Simulation summary

anti-CdI2-type ditantalum carbide, (10-10) surface, 13.4-Å-thick slab
functional: optB86b-vdW
remark: doubtful: it includes the strain energy of another functional's geometry
surface energy: 4.00 J/m²

monoclinic Pt<sub>2</sub>GeSi in No. 11, (010) surface, 3.6-Å-thick slab
functional: r2SCAN
work function: 4.98 eV

hexagonal TaNbN<sub>2</sub> in No. 187, (11-20) surface, 5.9-Å-thick slab
functional: PBE
surface energy: 2.90 J/m²

rhombohedral BiGaO<sub>3</sub> in No. 155
functional: PBE
elastic constant C13: 99.37 GPa
elastic constant C33: 177.1 GPa
elastic constant C44: 36.15 GPa

monoclinic cobalt diarsenide in No. 14, (001) surface, 10.6-Å-thick slab
functional: rVV10
remark: doubtful: it includes the strain energy of another functional's geometry
surface energy: 1.20 J/m²

orthorhombic TaNbAsP in No. 44, (010) surface, 10.2-Å-thick slab
functional: LDA
work function: 4.86 eV

Cd2ZnHgSSe3 in Pm
functional: MACE-MPA-0 (machine-learned potential)
bulk modulus: 45 GPa

CoCu2 in I4/mmm
functional: PBEsol
volume: 11.0 Å³ per atom

zinc blende beryllium monosulfide in No. 216, (110) surface, 20.7-Å-thick slab
functional: PBEsol
ionization energy: 6.42 eV

cubic indium(II) telluride in No. 225, neutral O interstitial (O<sub>i</sub>), 32-site supercell, μ_In at the In-rich limit
functional: PBEsol
formation energy: -0.75 eV

tetragonal YScInN<sub>3</sub> in No. 107, (110) surface, 4.7-Å-thick slab
functional: r2SCAN+rVV10
surface energy: 1.21 J/m²

hexagonal NbWMo<sub>2</sub>S<sub>8</sub> in No. 187
functional: PBE+D3(BJ)
formation energy: -1.03 eV per atom

GaAl3Sb3As in Pm
functional: PET-MAD-S 1.6 (machine-learned potential)
shear modulus (Hill average): 30.51 GPa
Young's modulus (Hill average): 77.23 GPa
highest zone-centre vibration of the computed cell: 330.9 cm⁻¹
energy of mixing from GaAl3Sb4 and GaAl3As4 in the Pm structure: 21.69 meV/atom
Poisson's ratio (Hill average): 0.266
Vickers hardness (empirical estimate): 4.607 GPa

rock-salt SrO in Fm-3m, Cl substituting for O, 1 in 16
functional: MACE-MPA-0 (machine-learned potential)
substitution energy: 2.02 eV

tetragonal MoGeSi in No. 107, (110) surface, 11.5-Å-thick slab
functional: SevenNet-l3i5 (machine-learned potential)
surface energy: 1.37 J/m²

hexagonal WAl<sub>5</sub> in No. 182
functional: revPBE
density of states within about 0.4 eV of the Fermi level: 0.186 states/eV per atom